Calculated properties

When Sr2MnNbO6 (I4/m) is calculated with r²SCAN+U, the B/G ratio is 1.97, the compressional wave velocity is 6.87 km s⁻¹, the transverse sound velocity is 3.78 km s⁻¹, the mean sound velocity vm is 4.22 km s⁻¹, the Debye characteristic temperature is 541 K and the amorphous limit of the lattice thermal conductivity is 1.5 W/m·K.
When TlCeI4 (C2/m) is calculated with r²SCAN+rVV10, the heat of formation is -1.3 eV/atom.